First-principles data

Crystal & Symmetry & Theory & Remark & Result \\
\hline
CrFeAs4 & P2/m & r²SCAN & metallic, and in good metals electrons carry most of the heat & ratio of bulk modulus to shear modulus 1.29; compressional wave velocity 5.64 km s⁻¹; sound velocity v$_{T}$ (shear mode) 3.48 km s⁻¹; Debye velocity 3.84 km s⁻¹; T$_{D}$ 450 K; amorphous limit of the lattice thermal conductivity 1.1 W/m·K \\
YPtAuGa$_{2}$ & P4/nmm & r²SCAN & - & L* 80; CIELAB a* 2; b* 11; C*$_{ab}$ 11 \\